amorphous HfO2 (bare surface), recoil ejection of Hf from the surface, kick along the outward normal to the Hf atom, which has 5 Hf-O bonds to the surface and lies 1.85 Å below the highest atom, 1.19 nm² cell at 0 K, one trajectory after a recoil of 19.41 eV, the departing fragment being the kicked atoms with any ligands that hung on them, less any that have broken away by r2SCAN molecular dynamics (remark: may be off, as the trajectory didn't conserve energy well; a learned potential made the glass) => rise of the departing fragment (at 13.03 fs) 0.58 Å, rise of the departing fragment (at 23.82 fs) 1.03 Å, rise of the departing fragment (at 38.51 fs) 1.56 Å, rise of the departing fragment (at 54.97 fs) 2.06 Å, rise of the departing fragment (at 72.49 fs) 2.50 Å, rise of the departing fragment (at 98.27 fs) 3.00 Å